DFT results

Formula  System  Functional  Remark  Result
*SiH<sub>3</sub>N(CH<sub>3</sub>)<sub>2</sub> → *SiH<sub>2</sub>N(CH<sub>3</sub>)<sub>2</sub> + *H over Mo(321)  -  r²SCAN+rVV10//rev-vdW-DF2  not checked against measurements  reaction energy (each species adsorbed separately) -0.85 eV
TiN (100), bare  reaction SiPh(OMe)3 → C9H13O3Si* + H* (by C-H scission, with the H going to the surface's N; SiPh(OMe)3 = trimethoxy(phenyl)silane), 1.16 nm² surface unit cell  r²SCAN+rVV10  not checked against measurements  reaction energy (from the separated reactants to the adsorbed products) -1.34 eV